First-principles data

Within r2SCAN+rVV10, Hf0.5Zr0.5O2 with the monoclinic P21/c structure, Yb acceptors on 12.5% of the cation sublattice, O-site vacancies (3.12%) providing charge compensation (stress-free, one quasi-random Hf14Zr14Yb4O62 cell) is found to have a mean Born charge of ytterbium of 3.83 e, a mean Born charge of hafnium of 5.10 e, a mean Born charge of zirconium of 5.17 e and a mean Born charge of oxygen of -2.57 e.